Simulation summary

PbTe(110)/MgAl2O4(110) heterojunction
functional: r²SCAN+rVV10 with HSE06 band edges
remark: this method missed its lab check
E_c(film) - E_c(substrate): -3.75 eV

BiNbO4(010)/Si3Ge(112) [diamond structure (110)] heterojunction
functional: r²SCAN+rVV10 with HSE06 band edges
remark: this method missed its lab check
E_c(film) - E_c(substrate): -0.11 eV

Bi2O2Se(103)/SiSe2(110) heterojunction
functional: r²SCAN+rVV10 with HSE06 band edges
E_c(film) - E_c(substrate): -1.01 eV

Pb2ZrTiO6(100) [perovskite (110)]/rhombohedral BaTiO3(11-20) heterojunction
functional: r²SCAN+rVV10 with HSE06 band edges
remark: this method missed its lab check
E_c(film) - E_c(substrate): 0.15 eV

SrS(100)/PdSe2(001) heterojunction
functional: r²SCAN+rVV10 with HSE06 band edges
E_c(film) - E_c(substrate): 2.52 eV

Bi4Si3O12(110)/PbSe(110) heterojunction
functional: r²SCAN+rVV10 with HSE06 band edges
remark: this method missed its lab check
E_c(film) - E_c(substrate): 1.95 eV

PbSe(110)/cubic LaAlO3(110) heterojunction
functional: r²SCAN+rVV10 with HSE06 band edges
remark: this method missed its lab check
E_c(film) - E_c(substrate): -2.12 eV

Ba2BiSbO6(0001)/Cu2CdGeS4(110) heterojunction
functional: r²SCAN+rVV10 with HSE06 band edges
remark: this method missed its lab check
E_c(film) - E_c(substrate): 0.44 eV

BaB2O4(11-20)/PbSe(111) heterojunction
functional: r²SCAN+rVV10 with HSE06 band edges
remark: this method missed its lab check
E_c(film) - E_c(substrate): 3.10 eV

Pm-3m CsPbBr3(110) on Pmc21 AlInN2(100) [wurtzite (11-20)]
functional: r²SCAN+rVV10 with HSE06 band edges
remark: this method missed its lab check
E_c(film) - E_c(substrate): -0.28 eV

Pbca ZnSb(001) on Pmn21 Cu3PSe4(010)
functional: r²SCAN+rVV10 with HSE06 band edges
remark: this method missed its lab check
E_c(film) - E_c(substrate): 0.29 eV

PbS(100)/MgSb2O6(100) heterojunction
functional: r²SCAN+rVV10 with HSE06 band edges
remark: this method missed its lab check
E_c(film) - E_c(substrate): 0.82 eV

orthorhombic CsPbBr3(010)/monoclinic Al2O3(100) heterojunction
functional: r²SCAN+rVV10 with HSE06 band edges
remark: this method missed its lab check
E_c(film) - E_c(substrate): -2.46 eV

PbBr2(100)/BaMg2Bi2(10-11) heterojunction
functional: r²SCAN+rVV10 with HSE06 band edges
remark: this method missed its lab check
E_c(film) - E_c(substrate): -0.40 eV

R-3m GeSb2Te4(0001) on I-42m Ag2ZnSnS4(110)
functional: r²SCAN+rVV10 with HSE06 band edges
remark: this method missed its lab check
E_c(film) - E_c(substrate): -0.14 eV

RuSb2(101)/PbS(100) heterojunction
functional: r²SCAN+rVV10 with HSE06 band edges
remark: this method missed its lab check
E_c(film) - E_c(substrate): 0.52 eV